Calculated properties

| crystal | system | theory | remark | result |
|---|---|---|---|---|
| isolated slab of 10 cation layers cleaved from bulk rutile GeO2 (P42/mnm) along the (001) plane | 2×2 slab, coverage of 4 HF per 78 Å² on each face | r²SCAN+rVV10 | not checked against measurements | mean nearest-neighbor cation–anion distance in cation layer 1 from the surface (two-face average) 1.803 Å; mean nearest-neighbor cation–anion distance in cation layer 2 from the surface (two-face average) 1.877 Å; mean nearest-neighbor cation–anion distance in cation layer 3 from the surface (two-face average) 1.888 Å; mean nearest-neighbor cation–anion distance in cation layer 4 from the surface (two-face average) 1.888 Å; mean nearest-neighbor cation–anion distance in cation layer 5 from the surface (two-face average) 1.887 Å |
| free-standing ZrO2 slab (parent phase: cubic Fm-3m, orientation: (111), cation layers: 5) | with 1 adsorbed HF per face in a 45 Å² surface unit cell | r²SCAN+rVV10 | not checked against measurements; the film left that phase as it relaxed, and what it became depends on the search | mean nearest-neighbor cation–anion distance in cation layer 1 from the surface (two-face average) 2.136 Å; mean nearest-neighbor cation–anion distance in cation layer 2 from the surface (two-face average) 2.158 Å; mean nearest-neighbor cation–anion distance in cation layer 3 from the surface (two-face average) 2.162 Å |